Relaxed structures from a DFT study of interstitial Ga near the interface of amorphous SiO2 on amorphous InGaZnO4 (model 2)

They can include metastable forms and reference structures, such as a clean host or a free molecule. Learned potentials proposed many of the starting structures, and made any amorphous part.

A periodic cell (Ga21In20O150Si35Zn20, charge +1), relaxed in r2SCAN:
246
Lattice="11 0 0 0 11 0 0 0 26.7144" pbc="T T T"
O 6.949 1.279 0.102
In 8.322 5.532 0.068
Zn 8.921 1.145 0.246
O 1.647 6.763 0.201
O 7.213 3.788 0.517
Ga 0.449 8.142 0.603
Zn 10.646 3.464 0.706
O 6.991 6.939 0.782
O 9.701 10.52 0.893
O 6.786 9.401 1.043
Ga 2.496 10.564 1.019
Zn 5.894 0.098 1.098
Zn 3.108 7.691 1.325
O 10.022 7.673 1.635
O 4.207 6.244 1.733
O 9.461 2.313 1.778
Zn 2.242 2.586 1.777
O 1.617 9.079 1.834
O 4.189 10.966 1.823
O 1.568 0.842 2.075
O 0.878 4.096 2.123
O 9.032 5.206 2.106
In 8.621 9.154 2.255
Zn 10.521 0.705 2.442
Zn 10.858 6.113 2.511
In 7.9 3.367 2.666
In 5.928 6.688 2.66
O 3.535 3.331 2.897
O 1.613 6.764 2.989
O 6.573 1.924 3.349
In 3.01 5.27 3.256
O 7.63 7.612 3.527
Ga 4.565 10.221 3.503
O 8.971 10.772 3.518
O 6.812 5.03 3.708
Ga 1.687 8.482 3.711
O 3.59 8.684 3.737
O 6.366 10.146 3.815
Ga 8.569 5.897 3.893
Zn 4.786 2.364 3.998
In 0.148 3.551 4.023
O 0.186 1.548 4.247
Zn 1.918 0.738 4.294
O 9.166 3.961 4.445
O 3.85 0.597 4.503
Ga 7.354 0.628 4.462
O 4.532 6.261 4.463
O 10.204 6.51 4.463
O 0.945 9.929 4.621
O 1.629 4.613 5.147
Zn 6.936 8.661 5.172
Zn 10.066 10.998 5.181
Ga 5.771 5.114 5.388
O 4.579 3.623 5.545
Ga 3.782 7.688 5.528
O 1.854 7.73 5.607
O 8.642 1.3 5.657
O 5.075 8.995 6.018
O 8.408 9.536 6.103
Ga 2.826 3.574 6.195
In 0.306 6.283 6.229
O 6.705 6.712 6.154
O 6.194 0.94 6.263
O 2.396 1.761 6.311
In 4.316 0.068 6.549
In 9.041 3.202 6.476
O 7.047 4.188 6.469
Ga 1.126 9.441 6.496
O 0.022 10.936 6.929
O 4.045 6.622 7.078
O 9.574 5.262 7.163
Zn 7.884 0.354 7.323
Zn 6.185 2.639 7.344
O 2.723 9.86 7.289
Ga 0.917 1.446 7.443
O 10.941 3.003 7.402
Ga 7.769 5.766 7.368
Zn 5.628 7.719 7.546
O 10.912 8.278 7.476
Ga 9.091 8.811 7.622
O 2.869 4.085 7.94
O 8.073 2.233 8.17
O 1.107 6.049 8.247
Ga 3.012 5.927 8.41
O 8.233 7.376 8.379
O 4.444 0.613 8.621
Zn 0.049 4.442 8.745
O 8.398 10.103 8.803
Zn 3.36 2.469 8.914
O 1.681 1.407 9.117
O 5.43 3.043 9.059
O 7.206 5.23 9.107
O 5.448 8.737 9.084
In 3.568 9.706 9.212
Ga 0.692 7.802 9.281
O 2.601 7.74 9.575
Ga 8.615 2.683 9.86
O 4.183 5.741 9.863
Ga 8.731 6.16 9.855
Ga 5.67 4.633 9.963
O 0.518 9.564 10.064
Zn 9.845 10.563 10.059
O 9.988 1.497 10.177
O 9.51 4.367 10.175
O 10.345 7.055 10.268
In 7.038 8.941 10.361
In 5.278 1.33 10.492
Ga 0.716 1.983 10.551
O 1.062 3.815 10.824
O 3.685 2.626 10.886
O 7.369 2.147 11.136
O 3.514 10.594 11.094
Ga 3.711 7.084 11.173
O 7.893 7.115 11.207
O 6.11 10.619 11.361
O 8.744 9.741 11.555
Ga 2.755 3.927 11.685
O 5.905 4.738 11.791
In 1.584 10.119 11.771
Zn 10.609 4.681 11.933
O 5.316 7.875 11.894
O 0.929 1.105 12.132
O 2.984 5.696 12.27
In 9.671 7.947 12.281
O 2.719 8.274 12.313
In 7.647 0.399 12.487
Zn 6.939 3.392 12.702
In 6.693 6.415 12.804
In 4.404 9.648 12.812
O 10.796 6.307 12.877
Zn 1.472 7.068 13.223
O 0.312 9.074 13.329
O 6.188 1.842 13.502
O 2.599 3.433 13.455
O 8.103 4.756 13.515
O 10.361 3.474 13.608
O 8.157 7.615 13.842
O 2.452 10.5 13.831
O 9.018 0.793 13.864
In 0.968 2.112 13.924
O 5.622 10.49 14.234
In 3.459 5.099 14.302
O 5.275 6.247 14.439
Si 1.141 9.872 14.514
Si 9.196 4.126 14.565
Si 5.628 1.012 14.789
O 0.178 0.096 15.022
O 2.173 6.527 15.134
Si 9.534 0.039 15.165
O 4.174 1.564 15.262
O 8.932 9.566 15.328
O 8.316 3.08 15.442
Si 8.159 8.162 15.364
O 4.019 8.276 15.634
O 9.879 5.073 15.707
Si 5.292 7.274 15.73
O 1.657 2.494 15.768
O 6.6 8.178 15.824
O 1.425 8.938 15.793
O 6.621 1.195 16.072
Si 2.521 7.801 16.1
Si 3.184 2.439 16.17
O 3.884 4.018 16.19
O 9.21 0.847 16.518
Si 8.002 1.917 16.516
O 8.898 7.303 16.493
Si 9.432 5.89 17.032
O 5.07 6.275 16.986
Si 4.654 4.791 17.456
O 3.195 1.981 17.709
O 2.557 7.587 17.688
O 5.941 3.956 17.861
O 8.271 5.136 17.87
O 7.992 2.497 18.022
O 10.621 6.209 18.081
O 0.732 0.841 18.328
Si 7.427 3.922 18.508
O 3.657 4.865 18.697
Si 1.987 1.825 18.767
O 9.829 9.808 19.034
O 1.357 3.254 19.195
Si 2.535 7.969 19.261
Si 10.768 0.103 19.416
Si 10.803 6.601 19.648
O 2.917 9.503 19.577
O 1.07 7.583 19.808
O 2.78 1.138 20.006
O 7.388 4.027 20.114
O 3.601 7.078 20.073
O 9.775 1.155 20.168
Si 3.762 5.486 20.197
O 9.557 7.468 20.252
Si 9.135 9.033 20.325
O 0.042 5.204 20.457
O 7.508 9.136 20.515
Si 1.182 4.053 20.593
O 0.796 10.577 20.569
Si 2.396 10.677 20.575
O 5.197 5.265 20.846
O 2.573 4.778 21.025
Si 6.52 4.536 21.384
O 7.59 0.571 21.648
Si 9.216 0.602 21.599
O 9.575 9.976 21.614
O 5.301 10.108 21.62
O 0.859 2.925 21.704
Si 6.906 10.076 21.721
O 2.885 10.623 22.103
O 6.014 3.26 22.238
O 7.362 5.584 22.261
O 9.864 1.552 22.737
Si 4.329 10.644 22.807
Si 0.267 2.294 23.047
O 4.952 1.058 23.281
O 8.756 7.637 23.31
O 7.109 9.573 23.26
O 9.67 5.289 23.446
Si 5.406 2.574 23.542
Si 8.263 6.094 23.504
O 1.21 1.282 23.924
O 4.038 3.281 24.109
Si 8.384 9.014 24.073
O 0.233 3.466 24.151
O 4.155 9.781 24.155
O 9.481 10.176 24.254
O 1.03 5.917 24.486
Si 10.752 4.929 24.553
O 6.529 2.744 24.722
O 3.136 7.417 24.778
O 7.555 5.84 24.91
Si 4.033 8.666 25.29
Si 1.175 1.489 25.545
Si 2.241 6.275 25.484
Si 3.583 3.476 25.639
O 5.515 8.14 25.636
O 8.058 8.579 25.631
In 10.731 9.831 25.765
O 3.167 4.999 25.853
O 1.625 0.036 26.104
O 2.286 2.579 26.14
O 10.21 4.872 26.102
O 10.732 1.85 26.184
Si 6.373 2.736 26.336
O 4.771 2.941 26.624
Si 6.793 8.267 26.577
O 3.45 9.171 26.712

A periodic cell (Ga21In20O150Si35Zn20, charge +3), relaxed in r2SCAN:
246
Lattice="11 0 0 0 11 0 0 0 26.7144" pbc="T T T"
O 1.293 6.829 0.105
Zn 8.92 1.083 0.156
O 6.936 1.334 0.162
O 3.586 9.062 0.161
Zn 10.551 3.338 0.524
O 7.223 3.835 0.562
O 6.703 6.817 0.696
O 6.743 9.371 0.84
Zn 5.821 0.037 0.915
O 9.678 10.49 0.861
Ga 2.561 10.531 1.127
Zn 2.793 7.614 1.25
O 10.013 7.766 1.272
Zn 2.201 2.664 1.515
Ga 0.057 6.23 1.571
O 4.22 0.047 1.842
O 9.451 2.276 1.778
O 0.774 4.285 1.798
O 3.953 6.202 1.75
O 1.501 9.139 1.798
O 9.222 5.401 1.973
In 8.522 9.145 2.033
O 1.598 0.899 2.081
Zn 10.595 0.612 2.37
In 7.923 3.427 2.631
In 5.767 6.681 2.565
O 1.324 6.721 2.912
O 3.091 3.269 3.072
O 6.505 2.133 3.429
In 2.906 5.346 3.37
O 7.537 7.708 3.356
Ga 4.57 10.271 3.522
O 9.309 10.443 3.502
O 6.856 5.135 3.584
Ga 1.578 8.486 3.633
In 0.156 3.736 3.741
Ga 8.626 6.06 3.706
O 3.48 8.794 3.716
O 6.41 10.306 3.791
Zn 4.691 2.535 3.903
Zn 2.086 1.23 4.135
O 0.25 1.754 4.151
O 9.237 4.181 4.338
O 4.528 6.385 4.395
O 3.906 0.693 4.498
O 9.957 6.968 4.624
Zn 9.749 8.874 4.627
O 0.631 9.752 4.644
Ga 7.045 0.853 4.656
Zn 10.183 0.419 5.101
O 1.537 4.729 5.093
Zn 6.839 8.695 5.086
Ga 5.792 5.217 5.302
O 4.493 3.825 5.402
O 1.828 7.7 5.497
Ga 3.727 7.797 5.498
O 8.587 1.406 5.552
O 5.044 9.11 5.926
O 8.443 9.366 6
O 6.662 6.791 6.1
O 2.4 1.89 6.241
Ga 2.785 3.716 6.168
In 0.266 6.345 6.235
O 6.17 1.034 6.344
In 9.087 3.365 6.402
O 7.041 4.251 6.362
Ga 1.063 9.531 6.495
In 4.246 0.171 6.561
O 0.027 0.097 6.843
O 4.013 6.727 7.027
O 9.527 5.376 7.084
O 2.696 9.867 7.221
Ga 7.733 5.854 7.322
Zn 7.986 0.54 7.377
Ga 0.927 1.582 7.408
Zn 6.24 2.785 7.387
O 10.962 3.141 7.361
O 10.884 8.357 7.448
Zn 5.599 7.802 7.502
Ga 9.044 8.832 7.65
O 2.871 4.189 7.91
O 8.127 2.383 8.105
O 1.083 6.106 8.23
Ga 3.007 6.047 8.394
O 8.147 7.432 8.391
O 4.381 0.656 8.603
O 8.435 10.222 8.685
Zn 0.156 4.46 8.849
Zn 3.363 2.565 8.896
O 5.406 3.08 9.049
O 7.205 5.224 9.036
O 5.427 8.822 9.029
O 1.69 1.491 9.06
In 3.524 9.742 9.195
Ga 0.669 7.847 9.271
O 2.582 7.772 9.532
O 4.224 5.826 9.806
Ga 8.71 6.163 9.833
Ga 8.618 2.72 9.855
Ga 5.673 4.676 9.948
O 0.513 9.619 10.011
O 9.987 1.514 10.095
Zn 9.801 10.574 10.067
O 9.501 4.396 10.169
O 10.292 7.12 10.211
In 6.906 8.861 10.45
In 5.229 1.34 10.5
Ga 0.709 1.976 10.522
O 1.031 3.83 10.758
O 3.659 2.658 10.858
O 7.356 2.137 11.089
O 3.479 10.615 11.075
Ga 3.721 7.084 11.169
O 7.865 7.063 11.207
O 6.06 10.627 11.335
O 8.675 9.706 11.486
Ga 2.711 3.933 11.671
O 5.911 4.731 11.763
In 1.554 10.117 11.755
O 5.331 7.892 11.869
Zn 10.559 4.647 11.957
O 0.902 1.107 12.098
O 2.998 5.687 12.236
In 9.642 7.938 12.27
O 2.714 8.268 12.27
In 7.588 0.372 12.484
Zn 6.936 3.374 12.682
O 10.797 6.306 12.809
In 6.698 6.374 12.833
In 4.355 9.652 12.817
Zn 1.469 7.048 13.197
O 0.303 9.058 13.287
O 2.523 3.432 13.42
O 6.151 1.834 13.464
O 8.095 4.732 13.509
O 10.334 3.456 13.597
O 9.018 0.715 13.808
O 8.164 7.577 13.836
O 2.438 10.477 13.8
In 0.925 2.082 13.917
O 5.637 10.475 14.181
In 3.441 5.054 14.294
O 5.255 6.212 14.409
Si 1.13 9.842 14.492
Si 9.174 4.095 14.576
Si 5.603 0.994 14.759
O 0.17 0.068 14.987
O 2.156 6.502 15.072
Si 9.524 10.983 15.129
O 4.136 1.514 15.214
O 8.954 9.501 15.311
O 8.286 3.019 15.398
Si 8.164 8.107 15.37
O 4.014 8.234 15.603
O 1.631 2.462 15.745
O 9.851 5.017 15.738
Si 5.284 7.228 15.715
O 6.595 8.127 15.799
O 1.42 8.902 15.758
O 6.594 1.158 16.036
Si 3.156 2.386 16.146
O 3.871 3.958 16.15
Si 2.512 7.758 16.061
O 9.191 0.793 16.471
Si 7.985 1.859 16.481
O 8.887 7.245 16.505
O 5.059 6.209 16.952
Si 9.401 5.833 17.074
Si 4.639 4.724 17.426
O 2.543 7.493 17.635
O 3.171 1.912 17.674
O 5.915 3.877 17.838
O 8.223 5.075 17.882
O 7.991 2.425 17.985
O 10.566 6.142 18.15
O 0.743 0.739 18.409
Si 7.4 3.829 18.488
O 3.616 4.791 18.646
Si 2.013 1.733 18.783
Si 2.572 7.88 19.208
O 1.379 3.145 19.251
O 9.867 9.733 19.259
O 2.979 9.418 19.474
Si 10.848 0.015 19.565
Si 10.849 6.507 19.71
O 1.13 7.48 19.795
O 2.882 1.054 19.975
O 3.652 7.001 20.012
O 7.367 3.837 20.096
Si 3.769 5.406 20.145
O 9.9 1.089 20.357
O 9.68 7.378 20.438
O 0.088 5.101 20.504
Si 2.546 10.576 20.527
Si 1.231 3.956 20.638
Si 9.285 8.94 20.593
O 0.948 10.488 20.65
O 5.212 5.148 20.75
O 2.617 4.708 21.029
O 7.692 8.985 20.965
Si 6.491 4.394 21.329
Si 9.368 0.534 21.789
O 0.957 2.842 21.789
O 9.8 9.924 21.845
O 7.747 0.473 21.926
O 3.193 10.464 21.981
O 7.347 5.456 22.17
Si 7.237 9.936 22.221
O 5.951 3.179 22.256
O 5.648 9.77 22.339
O 10.009 1.46 22.954
Si 4.41 10.543 23.002
Si 0.431 2.208 23.153
O 4.935 1.015 23.412
O 9.577 4.889 23.409
Si 8.234 5.819 23.448
O 8.855 7.318 23.367
Si 5.366 2.547 23.588
O 7.835 9.641 23.726
O 1.367 1.149 23.995
O 3.992 3.271 24.154
O 0.445 3.398 24.259
O 0.896 5.941 24.377
Si 8.891 8.59 24.357
O 3.866 9.852 24.364
Si 10.738 4.811 24.489
O 6.479 2.754 24.775
O 7.448 5.573 24.821
O 10.34 9.088 24.806
O 3.08 7.329 24.953
O 5.545 8.184 25.395
Si 3.981 8.619 25.366
Si 2.036 6.221 25.477
Si 1.181 1.188 25.602
Si 3.489 3.409 25.665
O 8.187 8.092 25.791
O 2.803 4.843 25.916
O 10.175 4.85 26.055
O 10.752 1.703 26.176
O 2.35 2.294 26.216
O 1.543 10.742 26.254
Si 6.343 2.796 26.381
Si 6.72 8.145 26.463
O 4.737 3.055 26.685
In 8.266 5.608 26.673
In 0.048 9.106 26.707

A periodic cell (Ga21In20O150Si35Zn20, net moment 1 μB), relaxed in r2SCAN:
246
Lattice="11 0 0 0 11 0 0 0 26.7144" pbc="T T T"
O 6.86 1.401 0.124
O 3.385 9.076 0.135
Zn 8.877 1.424 0.188
In 10.918 9.757 0.336
O 7.156 3.862 0.56
Zn 10.837 3.45 0.68
O 6.655 6.779 0.745
Zn 5.855 0.11 0.983
O 9.329 10.778 1.049
O 6.476 9.312 1.055
Ga 2.572 10.597 1.137
Zn 2.513 7.615 1.259
O 9.908 8.165 1.425
O 3.855 6.334 1.689
O 4.199 0.119 1.833
O 9.472 2.516 1.775
O 1.428 9.287 1.838
Zn 2.357 2.553 1.928
O 1.51 0.898 2.094
O 1.025 4.082 2.081
O 9 5.449 2.181
In 8.263 9.338 2.366
Zn 10.349 0.908 2.598
In 5.641 6.695 2.605
Zn 10.551 6.682 2.578
In 7.857 3.528 2.675
O 3.621 3.448 2.934
O 1.402 6.927 2.958
In 2.782 5.319 3.214
O 6.591 2.062 3.415
O 7.387 7.698 3.482
Ga 4.545 10.308 3.51
O 8.909 10.876 3.628
O 6.671 5.119 3.69
Ga 1.592 8.662 3.693
O 3.492 8.816 3.719
O 6.362 10.26 3.755
In 0.032 3.726 3.896
Ga 8.386 6.04 3.934
Zn 4.803 2.465 4.062
O 0.121 1.724 4.278
Zn 1.854 0.877 4.353
O 4.384 6.313 4.432
O 3.819 0.69 4.5
Ga 7.314 0.753 4.529
O 9.09 4.129 4.471
O 9.957 6.832 4.532
O 0.879 10.085 4.664
O 1.54 4.721 5.112
Zn 10.029 0.102 5.249
Zn 6.852 8.728 5.173
Ga 5.663 5.198 5.384
Ga 3.679 7.766 5.481
O 4.524 3.683 5.642
O 1.756 7.836 5.57
O 8.625 1.411 5.718
O 4.997 9.07 5.965
O 6.627 6.788 6.142
O 8.297 9.618 6.123
O 6.16 1.003 6.244
Ga 2.728 3.665 6.18
In 0.192 6.391 6.204
O 2.313 1.841 6.292
O 6.991 4.282 6.446
In 4.268 0.133 6.534
In 9.018 3.316 6.493
Ga 1.063 9.52 6.513
O 10.961 0.007 6.992
O 3.966 6.697 7.035
O 9.508 5.364 7.185
Zn 6.126 2.735 7.296
O 2.675 9.919 7.282
Zn 7.848 0.45 7.356
Ga 7.694 5.844 7.363
Ga 0.863 1.526 7.46
O 10.883 3.075 7.479
Zn 5.536 7.797 7.511
O 10.841 8.352 7.477
Ga 9.019 8.875 7.61
O 2.768 4.144 7.946
O 8.016 2.323 8.174
O 1.061 6.135 8.229
Ga 2.967 5.993 8.388
O 8.158 7.457 8.407
O 4.412 0.658 8.598
Zn 0.097 4.503 8.79
O 8.361 10.173 8.811
Zn 3.339 2.529 8.895
O 5.385 3.089 9.034
O 1.669 1.445 9.114
O 7.185 5.268 9.106
O 5.402 8.785 9.069
In 3.523 9.756 9.194
Ga 0.661 7.846 9.26
O 2.58 7.774 9.562
Ga 8.603 2.735 9.846
O 4.177 5.786 9.818
Ga 8.721 6.189 9.834
Ga 5.649 4.666 9.95
O 0.521 9.605 10.048
Zn 9.844 10.587 10.031
O 9.955 1.525 10.192
O 9.488 4.408 10.198
O 10.326 7.096 10.262
In 7.036 8.948 10.307
In 5.27 1.351 10.454
Ga 0.691 1.998 10.543
O 1.031 3.836 10.811
O 3.672 2.644 10.876
O 7.354 2.175 11.117
Ga 3.708 7.11 11.132
O 3.503 10.632 11.082
O 7.889 7.13 11.207
O 6.113 10.633 11.328
O 8.752 9.743 11.531
Ga 2.728 3.939 11.657
O 5.879 4.748 11.788
In 1.581 10.131 11.766
Zn 10.566 4.687 11.937
O 5.316 7.875 11.868
O 0.911 1.112 12.122
O 2.981 5.708 12.23
In 9.667 7.955 12.27
O 2.724 8.289 12.289
In 7.684 0.417 12.419
Zn 6.914 3.394 12.683
In 6.694 6.424 12.783
In 4.43 9.662 12.751
O 10.787 6.308 12.876
Zn 1.477 7.058 13.164
O 0.322 9.066 13.328
O 2.569 3.447 13.431
O 6.238 1.806 13.487
O 8.077 4.74 13.541
O 10.338 3.46 13.607
O 2.461 10.498 13.822
O 9.025 0.724 13.859
In 0.953 2.11 13.908
O 8.172 7.583 13.855
In 3.492 5.092 14.241
O 5.633 10.441 14.215
O 5.294 6.241 14.425
Si 1.163 9.855 14.508
Si 9.173 4.093 14.573
Si 5.649 0.965 14.748
O 0.195 0.068 15.032
O 2.192 6.506 15.067
O 4.182 1.532 15.154
Si 9.553 10.982 15.155
O 8.301 3.023 15.431
Si 8.188 8.11 15.38
O 8.986 9.499 15.357
O 1.671 2.464 15.748
O 9.864 5.005 15.745
Si 5.322 7.237 15.736
O 4.047 8.234 15.675
O 1.461 8.915 15.784
O 6.629 8.14 15.85
O 6.607 1.14 16.061
Si 3.212 2.393 16.09
O 3.931 3.961 16.116
Si 2.534 7.75 16.061
O 9.21 0.787 16.506
Si 7.999 1.849 16.491
O 8.913 7.242 16.52
O 5.128 6.199 16.969
Si 9.415 5.823 17.069
Si 4.675 4.716 17.402
O 3.266 1.867 17.608
O 2.528 7.433 17.633
O 5.929 3.865 17.879
O 8.235 5.071 17.886
O 8.001 2.416 18.002
O 10.583 6.114 18.152
O 0.847 0.645 18.336
Si 7.424 3.824 18.505
O 3.612 4.786 18.59
Si 2.097 1.67 18.697
O 1.444 3.09 19.126
Si 2.587 7.831 19.195
O 9.968 9.635 19.214
O 3.013 9.368 19.43
Si 10.935 10.942 19.493
Si 10.884 6.441 19.713
O 1.158 7.425 19.815
O 2.97 1.006 19.9
O 3.666 6.96 20.009
O 7.43 3.851 20.116
Si 3.789 5.362 20.098
O 9.956 1.035 20.21
Si 1.288 3.854 20.543
O 0.138 5.006 20.455
O 9.726 7.317 20.463
Si 2.629 10.543 20.484
Si 9.352 8.892 20.569
O 1.028 10.476 20.617
O 5.246 5.113 20.656
O 2.653 4.625 20.971
O 7.761 8.953 20.963
Si 6.515 4.417 21.326
O 1.055 2.647 21.599
Si 9.416 0.526 21.657
O 7.795 0.472 21.762
O 9.882 9.928 21.759
O 3.315 10.404 21.914
O 5.956 3.21 22.241
O 7.296 5.538 22.157
Si 7.333 9.957 22.197
O 5.759 9.774 22.424
O 10.042 1.457 22.81
Si 0.499 2.137 23.012
Si 4.47 10.549 23.011
O 4.922 1.06 23.334
O 9.464 4.885 23.386
Si 8.13 5.82 23.509
O 8.729 7.348 23.505
Si 5.331 2.597 23.576
O 8.066 9.805 23.661
O 1.356 1.104 23.939
O 0.536 3.426 23.955
O 3.957 3.329 24.099
Si 10.656 4.668 24.428
O 0.712 5.922 24.359
O 3.895 9.894 24.364
Si 8.768 8.618 24.495
O 6.438 2.78 24.754
O 7.297 5.544 24.828
O 2.924 7.424 24.782
O 10.25 8.781 25.218
Si 1.92 6.3 25.366
Si 3.843 8.638 25.372
O 5.357 8.103 25.518
Si 1.18 1.29 25.559
Si 3.421 3.502 25.616
O 2.746 4.957 25.795
O 7.874 8.434 25.822
O 10.098 4.361 25.91
O 10.735 1.712 26.125
O 2.306 2.389 26.105
O 1.556 10.849 26.229
Si 6.266 2.863 26.367
Ga 10.208 7.135 26.462
O 4.673 3.164 26.62
Si 6.518 8.146 26.617
In 8.264 5.548 26.679
O 1.142 6.954 26.652

A periodic cell (Ga21In20O150Si35Zn20, charge +2, net moment 1 μB), relaxed in r2SCAN:
246
Lattice="11 0 0 0 11 0 0 0 26.7144" pbc="T T T"
O 6.925 1.329 0.138
O 1.3 6.832 0.1
O 3.572 9.061 0.147
Zn 8.911 1.071 0.155
Zn 10.546 3.327 0.526
O 7.215 3.834 0.553
O 6.7 6.826 0.69
O 6.743 9.382 0.833
Zn 5.821 0.047 0.938
O 9.68 10.481 0.857
Ga 2.547 10.536 1.119
O 9.994 7.741 1.232
Zn 2.79 7.621 1.261
Zn 2.174 2.682 1.521
Ga 0.053 6.222 1.574
O 3.945 6.204 1.75
O 4.207 0.037 1.839
O 9.433 2.261 1.757
O 0.772 4.283 1.785
O 1.489 9.14 1.789
O 9.211 5.389 1.98
In 8.523 9.137 2.035
O 1.583 0.905 2.058
Zn 10.58 0.622 2.376
In 7.922 3.422 2.635
In 5.758 6.69 2.571
O 1.308 6.726 2.921
O 3.096 3.254 3.083
O 6.511 2.107 3.417
In 2.898 5.34 3.367
O 7.538 7.702 3.361
Ga 4.557 10.258 3.52
O 9.28 10.457 3.506
O 6.838 5.13 3.587
Ga 1.559 8.492 3.633
Ga 8.619 6.052 3.719
O 3.464 8.781 3.711
In 0.161 3.759 3.765
O 6.397 10.288 3.787
Zn 4.703 2.527 3.903
Zn 2.092 1.252 4.108
O 0.254 1.759 4.147
O 9.222 4.178 4.349
O 4.513 6.367 4.412
O 3.896 0.686 4.49
Ga 7.059 0.829 4.644
Zn 9.723 8.881 4.632
O 0.608 9.755 4.643
O 9.936 6.973 4.654
Zn 10.199 0.426 5.105
O 1.559 4.739 5.126
Zn 6.826 8.685 5.084
Ga 5.798 5.205 5.301
O 4.526 3.786 5.441
O 1.814 7.725 5.52
Ga 3.715 7.786 5.499
O 8.59 1.392 5.561
O 5.028 9.102 5.929
O 8.42 9.375 6.018
O 6.659 6.785 6.115
Ga 2.803 3.71 6.178
In 0.267 6.334 6.238
O 6.169 1.018 6.337
O 2.417 1.88 6.268
In 9.089 3.351 6.405
O 7.053 4.251 6.376
Ga 1.062 9.514 6.491
In 4.231 0.178 6.553
O 0.025 0.083 6.857
O 3.999 6.733 7.043
O 9.536 5.359 7.14
O 2.684 9.882 7.239
Ga 7.733 5.845 7.333
Zn 7.97 0.519 7.368
Ga 0.936 1.564 7.418
Zn 6.227 2.775 7.367
O 10.956 3.115 7.386
Zn 5.59 7.804 7.499
O 10.879 8.355 7.472
Ga 9.042 8.828 7.654
O 2.872 4.179 7.927
O 8.118 2.365 8.11
O 1.087 6.11 8.252
Ga 3.005 6.032 8.402
O 8.146 7.431 8.409
O 4.388 0.655 8.606
O 8.418 10.209 8.707
Zn 0.128 4.469 8.826
Zn 3.363 2.553 8.899
O 5.426 8.816 9.036
O 1.69 1.474 9.08
O 5.416 3.074 9.05
O 7.205 5.222 9.056
In 3.527 9.743 9.19
Ga 0.672 7.841 9.277
O 2.588 7.775 9.559
Ga 8.616 2.722 9.847
O 4.22 5.816 9.82
Ga 8.713 6.162 9.837
Ga 5.67 4.668 9.953
O 0.515 9.611 10.031
O 9.978 1.513 10.126
Zn 9.814 10.573 10.053
O 9.5 4.393 10.184
O 10.3 7.112 10.232
In 6.934 8.874 10.422
In 5.239 1.336 10.489
Ga 0.704 1.982 10.526
O 1.034 3.83 10.777
O 3.671 2.659 10.865
O 7.36 2.145 11.096
O 3.491 10.616 11.079
Ga 3.72 7.095 11.164
O 7.873 7.072 11.213
O 6.076 10.627 11.342
O 8.693 9.712 11.493
Ga 2.718 3.936 11.668
O 5.905 4.733 11.775
In 1.566 10.122 11.76
O 5.334 7.891 11.868
Zn 10.568 4.658 11.953
O 0.907 1.109 12.104
O 2.994 5.695 12.238
In 9.651 7.94 12.268
O 2.724 8.275 12.291
In 7.623 0.388 12.459
Zn 6.932 3.377 12.684
O 10.796 6.305 12.835
In 6.699 6.385 12.824
In 4.377 9.657 12.804
Zn 1.472 7.054 13.194
O 0.308 9.063 13.299
O 2.541 3.437 13.425
O 6.176 1.822 13.472
O 8.089 4.733 13.524
O 10.337 3.456 13.602
O 9.019 0.715 13.826
O 8.167 7.58 13.842
O 2.443 10.49 13.808
In 0.936 2.09 13.913
O 5.624 10.466 14.205
In 3.453 5.069 14.282
O 5.265 6.222 14.417
Si 1.139 9.85 14.497
Si 9.176 4.093 14.578
Si 5.613 0.988 14.761
O 0.176 0.07 15.002
O 2.166 6.506 15.08
Si 9.532 10.982 15.141
O 4.15 1.53 15.21
O 8.967 9.498 15.329
O 8.293 3.02 15.411
Si 8.171 8.108 15.374
O 4.023 8.239 15.622
O 1.639 2.469 15.745
O 9.857 5.012 15.743
Si 5.293 7.236 15.723
O 6.604 8.135 15.813
O 1.431 8.909 15.766
O 6.597 1.154 16.047
Si 3.167 2.399 16.137
O 3.881 3.971 16.147
Si 2.519 7.762 16.065
O 9.195 0.79 16.485
Si 7.988 1.856 16.486
O 8.888 7.241 16.51
O 5.076 6.215 16.962
Si 9.407 5.83 17.074
Si 4.647 4.731 17.425
O 2.543 7.492 17.64
O 3.182 1.922 17.666
O 5.92 3.881 17.844
O 8.235 5.071 17.892
O 7.99 2.422 17.992
O 10.576 6.143 18.147
O 0.752 0.743 18.394
Si 7.405 3.829 18.493
O 3.62 4.797 18.642
Si 2.02 1.739 18.769
O 1.383 3.15 19.237
Si 2.575 7.883 19.211
O 9.877 9.733 19.24
Si 10.853 0.019 19.547
O 2.984 9.421 19.473
Si 10.854 6.51 19.707
O 1.133 7.485 19.8
O 2.887 1.059 19.961
O 3.653 7.002 20.017
O 7.372 3.837 20.101
Si 3.773 5.407 20.143
O 9.9 1.093 20.331
O 9.68 7.382 20.425
O 0.094 5.103 20.498
Si 2.55 10.585 20.52
Si 1.234 3.954 20.631
Si 9.287 8.945 20.576
O 0.952 10.497 20.636
O 5.218 5.15 20.741
O 7.693 8.993 20.939
O 2.62 4.705 21.023
Si 6.49 4.392 21.333
Si 9.364 0.543 21.765
O 0.958 2.832 21.77
O 9.801 9.934 21.821
O 7.743 0.48 21.889
O 3.195 10.48 21.973
O 5.937 3.172 22.244
O 7.339 5.452 22.179
Si 7.234 9.944 22.197
O 5.645 9.774 22.309
O 10.001 1.471 22.927
Si 4.413 10.542 22.996
Si 0.427 2.209 23.141
O 8.833 7.335 23.348
O 4.948 1.008 23.41
O 9.582 4.91 23.395
Si 8.232 5.828 23.453
Si 5.363 2.545 23.587
O 7.836 9.661 23.698
O 1.356 1.147 23.978
O 3.984 3.261 24.141
O 0.444 3.406 24.232
Si 8.88 8.603 24.345
O 3.864 9.84 24.345
O 0.895 5.943 24.375
Si 10.735 4.815 24.485
O 6.479 2.767 24.763
O 7.46 5.583 24.828
O 10.333 9.095 24.786
O 3.084 7.323 24.935
O 5.542 8.191 25.388
Si 3.977 8.614 25.361
Si 2.037 6.222 25.476
Si 1.173 1.184 25.59
Si 3.482 3.401 25.656
O 8.172 8.117 25.771
O 2.804 4.84 25.899
O 10.167 4.837 26.042
O 10.74 1.702 26.147
O 2.343 2.289 26.196
O 1.538 10.738 26.233
Si 6.341 2.796 26.374
Si 6.715 8.156 26.462
O 4.733 3.049 26.668
In 8.269 5.613 26.692
In 0.042 9.099 26.697
